At the RPBE level, S_Cu at the (211) twin boundary in θ-CuAl2 (solute coverage of 1.36 nm⁻²) (remark: not checked against measurements; may include another fault beside the boundary) shows a most-stable-site segregation energy, bulk CuAl2 same-site reference, negative when bound of -0.46 eV.